| crystal | symmetry | case | method | result |
|---|---|---|---|---|
| trigonal Cu3Zn2Pd | P-3m1 | - | DFT (PBE) | density of states within about 0.4 eV of the Fermi energy 0.308 states/eV per atom |
| orthorhombic Ga2Al3P3As2 | Imm2 | neutral Ga-on-Al antisite (site 2 of 2), simulation box of 30 atoms | HSE06@PBE | theoretical maximum bandgap in the neighbourhood of the Fermi energy 2.185 eV; theoretical occupied-unoccupied gap 2.185 eV |